GaN(0001) with three F for every four top Ga atoms, after adsorption of 1.9 HF per nm² (cell area 1.05 nm²) was studied in r2SCAN+rVV10 (remark: a rebuilt layer, which a real surface needn't reach; from a provisional projection; the polar slab has an unscreened field), where its ⟨ICOHP⟩ of intact N–Ga back bonds before modification (lifted surface N bearing 2 added H) equals -5.80 eV and its average ICOHP(N–Ga) after modification over the back bonds that remain intact for a lifted surface N bound to 2 added H equals -4.97 eV.

initially unpassivated GaAs(110) with hydrogen adsorbed to an areal density of 8.9 atoms/nm² (cell area 1.35 nm²) was studied in r2SCAN+rVV10 (remark: from a provisional projection), where its average As-Ga back-bond ICOHP before surface modification (bonds that stay intact, surface As that receives 1 added H) equals -5.25 eV and its ICOHP_avg,after of retained As–Ga back bonds for surface As coordinated by 1 added H equals -4.97 eV.